Simulation summary

formula & space group & system & theory & calculated band-gap energy [eV] & expt. \\
\hline
MgIn2S4 & Imma & on the r2SCAN structure & G₀W₀@r²SCAN & 2.27 & - \\
pyrite-type platinum diantimonide & - & - & DFT-HSE06 & 0.09 & band gap = 0.11 eV (single crystal, thermal gap, from intrinsic region 120-300 K, resistivity vs temperature) \\